[r2SCAN+U+rVV10] MnNi2F6 in P4_2/mnm, No. 136: ρ_calc = 4.52 g cm⁻³, ΔE vs. competing phases = 5 meV per atom
[PBE] CdV2O4 in Fd-3m: ρ_calc = 5.58 g cm⁻³, ΔE vs. competing phases = 131 meV per atom, E_coh = 5.32 eV atom⁻¹ [measured: density = 5500 kg/m³]
[r2SCAN+rVV10] Hg3PbTe4 in I-42m, No. 121: ρ_calc = 7.26 g cm⁻³, ΔE vs. competing phases = 110 meV per atom, E_coh = 2.05 eV atom⁻¹
[r²SCAN] ZrHf2N2 in R-3m, No. 166: ρ_calc = 11.24 g cm⁻³, ΔE vs. competing phases = -8 meV per atom, E_coh = 7.21 eV atom⁻¹, electronic density of states at the Fermi level N(E_F) = 0.27 per eV per atom